Computed values

Formula & Symmetry & Case & Functional & Remark & Result \\
\hline
TaNi6Zn & P-6m2 & neutral Ni vacancy (site 1 of 2), 24-atom cell, from the pure elements & r2SCAN & - & ΔEf 1.54 eV \\
Y3Rh2Sn & P4/mmm & (101) surface, 9.7 Å film & mBEEF & doubtful: it includes the strain energy of another functional's geometry & surface energy σ 1.31 J m-2 \\
double perovskite Sr2IrCuO6 & - & Mn replacing Cu (MnCu), 1-in-5 replacement & HSE06 & not the ground state; doubtful: it includes the strain energy of another functional's geometry & energy of substitution -3.39 eV \\
ScTaS4 & P2/m & - & HSE06+D3 & - & average interlayer distance d 5.912 Å \\
VCo3Ga2 & P4/mmm & (1 1 0) slab, 5.7 Å thick & r2SCAN & doubtful & electronic DOS in a window of about ±0.2 eV centered on the Fermi energy 0.417 states/eV per atom; spin polarization near the Fermi level 17.91 %; maximum local spin moment 1.750 μ_B \\
NiSeS & R-3m & 2D sheet, number of layers: 2 & rVV10 & - & electronic DOS in a window of about ±0.2 eV centered on the Fermi energy 0.511 states/eV per atom \\
La4Al3O10 & I4/mmm & C replacing O (CO) (site 3 of 4), 5% C doping & HSE06 & - & electronic DOS in a window of about ±0.4 eV centered on the Fermi energy 0.003 states/eV per atom \\
NiCu5Al4 & P3m1 & Sn replacing Al (SnAl) (site 1 of 4), 25% Sn doping & HSE12s & - & spin polarization near the Fermi level -6.08 % \\
Ba2Mg4InGa3 & P-4m2 & Tl replacing In (TlIn), 1-in-4 replacement & r2SCAN & - & cell parameter a 4.797 Å; cell length c 11.72 Å; average distance from the dopant site to its 4 nearest neighbors 2.882 Å; change in average atomic volume 0.077 % \\
ordered CsCl0.75Br0.25 & Cmmm & S replacing Cl (SCl) (site 2 of 2), 1-in-12 replacement & HSE06 & - & computed largest energy gap near the Fermi level 2.665 eV; computed ε(lowest unoccupied) − ε(highest occupied) 1.935 eV; net spin magnetization integrated over the cell 1 μ_B; maximum local spin moment 0.906 μ_B \\
Lu5ScAl2N & I4mm & - & PBEsol & - & electronic DOS in a window of about ±0.4 eV centered on the Fermi energy 0.727 states/eV per atom; G_VRH 52.57 GPa; VRH Young's modulus 128.1 GPa; max. Γ phonon freq. (computed cell) 439.4 cm-1; mixing energy relative to Sc6Al2N and Lu6Al2N in the Fm-3m structure 4.273 meV per atom; isotropic Poisson ratio (VRH) 0.218 \\
NaLiTi2Ir2Sn2 & P-4m2 & - & SCAN+rVV10 & doubtful: it includes the strain energy of another functional's geometry & mixing energy relative to LiTiIrSn and NaTiIrSn in the F-43m structure 9.088 meV per atom \\
Y4AgAl3 & P4/mmm & (1 1 0) slab, 12.6 Å thick & LDA & doubtful: it includes the strain energy of another functional's geometry & surface energy σ 1.36 J m-2 \\
Pb3Sn3Se2Te4 & Cm & Na replacing Pb (NaPb) (site 3 of 3), 1-in-9 replacement & PBEsol & - & computed ε(lowest unoccupied) − ε(highest occupied) 0.000 eV \\
Mg7Ga4 & P-6m2 & Sn substituting for Ga (11-fold site), 1 in 12 & PBEsol & - & electronic DOS in a window of about ±0.4 eV centered on the Fermi energy 0.324 states/eV per atom \\
Ni8Al & I4/mmm & (0 0 1) slab, 3.5 Å thick & PBEsol & - & WF 5.03 eV \\